First-principles data

LAK ΔSCF on r2SCAN geometries predicts that a metal with a share of the trapped electrons at an O vacancy (charge 0) in a-InGaO (In:Ga = 3:1) (remark: not checked against measurements; a learned potential made the glass; most sites may ionize in a larger cell; some sites aren't minima in HSE06; some sites include a lasting rearrangement of the glass) has a mean In 3d core-level binding-energy shift over the 14 sites bonded to 5 O (relative to the In mean in the defect-free film) of -0.33 eV.
GGA-PBEsol gives diffusion of the pair of substitutional C and a vacancy on Si sites along the Σ11 (113)[1-10] symmetric tilt grain boundary in fluorite CoSi2 (remark: not checked against measurements; a lower path may exist) a migration barrier along [1-10] of 1.84 eV, a migration barrier along [33-2] of 2.23 eV, an excess migration barrier over bulk for the easiest direction of 0.47 eV and a migration barrier in the easiest direction minus the bulk's, plus the segregation energy of -1.69 eV.
r²SCAN predicts that an O atom (bonded to 4 Zn; 3.64 Å from the defect) at interstitial H (charge +1; as a hydroxyl; nearest metals Zn at 2.5 Å, Zn at 2.5 Å, In at 2.6 Å, Zn at 2.9 Å and Zn at 2.9 Å) in a-InZnO (In:Zn = 1:1) (remark: not checked against measurements; a learned potential made the glass; without the cell's charged background, about 0.2 eV higher per unit of positive charge; with the core hole its sign may differ) has an initial-state oxygen 1s core-electron binding energy minus its mean value in the film without defects of -0.04 eV and an initial-state oxygen 1s core-electron binding energy minus that of the same atom without the defect of -0.03 eV.
ωB97M-V/C-PCM//B3LYP-D4 predicts that the aqueous cleavage of the Si-O bond of Si(OSiH3)(OH)2-OSiH3 (a cluster model of SiO2) by H3PO4 with H3O⁺ (3 further explicit waters, etchant at 1 mol/L, its parts already together, associative path) (remark: this method missed its lab check) has a Gibbs free energy of the reactant complex relative to the separated reactants at 25 °C of 33.2 kJ mol⁻¹, a free energy of the Si–O bond-forming transition state TS1 relative to the isolated reactants at 25 °C of 69.7 kJ mol⁻¹, a free energy of intermediate 1 (adduct) at 25 °C with respect to the separated reactants of 58.5 kJ mol⁻¹, a ΔG‡(TS2, H transfer) measured from the separated reactants at 25 °C of 80.5 kJ mol⁻¹, a G(INT2, adduct) − G(separated reactants) at 25 °C of 75.7 kJ mol⁻¹ and a Gibbs free energy of the product complex relative to the separated reactants at 25 °C of 50.0 kJ mol⁻¹.